{"formula": "CsPa2P3", "sg": "P-3m1", "xc": "DFT (r2SCAN)", "bulk modulus [GPa]": 62}
{"formula": "BiLa₇O₁₂", "sg": "R3̄", "xc": "r²SCAN+rVV10", "bulk modulus [GPa]": 123}
{"formula": "Ti4NbC4N", "sg": "I4/m", "xc": "DFT (r2SCAN)", "bulk modulus [GPa]": 280}
{"formula": "S₂Se₆Y₅", "sg": "P4₃32", "xc": "DFT (r2SCAN)", "bulk modulus [GPa]": 37}
{"formula": "Au₄IrPd₁₁Sb₆Sn₁₀", "sg": "P3̄m1", "xc": "DFT (LDA)", "bulk modulus [GPa]": 127}
{"formula": "GaLaSb₂", "sg": "Cmcm", "xc": "r²SCAN+rVV10", "bulk modulus [GPa]": 60}
{"formula": "CuTa3S6", "sg": "Cmc21", "xc": "DFT (r2SCAN)", "bulk modulus [GPa]": 68}
{"formula": "Al₈Si", "sg": "I4/mmm", "xc": "DFT (r2SCAN)", "bulk modulus [GPa]": 93}
{"formula": "Ti3Au2C2", "sg": "P-3m1", "xc": "DFT (r2SCAN)", "bulk modulus [GPa]": 170}
{"formula": "O₇P₂W", "sg": "I4̄2d", "xc": "DFT (r2SCAN)", "bulk modulus [GPa]": 103}
{"formula": "V3As2O9", "sg": "P4bm", "xc": "r²SCAN+U", "bulk modulus [GPa]": 44}
{"formula": "Au₂BaO₄", "sg": "Cmmm", "xc": "DFT (r2SCAN)", "bulk modulus [GPa]": 65}
{"formula": "Ir₂MnTa", "sg": "P4/mmm", "xc": "DFT (r2SCAN)", "bulk modulus [GPa]": 201}
{"formula": "Cs₂O₃Pa", "sg": "Cmcm", "xc": "r²SCAN+rVV10", "bulk modulus [GPa]": 39}
{"formula": "N₆Nb₅", "sg": "Cmmm", "xc": "DFT (r2SCAN)", "bulk modulus [GPa]": 290}
{"formula": "SrTi3Sb4", "sg": "Fmmm", "xc": "DFT (r2SCAN)", "bulk modulus [GPa]": 60}